Simulation summary

* C2F6Se (space group #11), constrained to the C2F6S lattice: rev-vdW-DF2 average distance from each atom to its closest neighbor 1.558 angstrom, Se-site bond length averaged over the 4 nearest neighbours 1.769 angstrom
* V3WCN2 (space group #44), constrained to the Nb3WCN2 lattice: r2SCAN meta-GGA average distance from each atom to its closest neighbor 2.071 angstrom, d_avg (V site to first-shell neighbours) 2.163 angstrom
* Ru6Al2GaB6 (space group C2/m), on the lattice of Fe6Al2GaB6: DFT (PBEsol) average distance from each atom to its closest neighbor 2.009 angstrom, Ru-site bond length averaged over the 6 nearest neighbours 2.189 angstrom
* Ge3Si6C (space group #44), constrained to the Sn3Si6C lattice: r2SCAN meta-GGA average distance from each atom to its closest neighbor 2.387 angstrom, Ge-site bond length averaged over the 4 nearest neighbours 2.446 angstrom